Calculated properties

[vdW-DF-cx] helvite (Mn4Be3Si3O12S) (remark: in its own antiferromagnetic order): magnetization M = 0.0 μB per atom
[r2SCAN0] orthorhombic tetrapotassium hexaniobate [Pna21, orthorhombic]: formation energy per atom = -2.8 eV atom⁻¹